DFT results

rev-vdW-DF2 run on trigonal ordered WS₀.₂₅Se₁.₇₅ [P3m1], +2.4% biaxial strain parallel to (0001), zero out-of-plane strain finished: effective mass of electrons = 0.46 m_e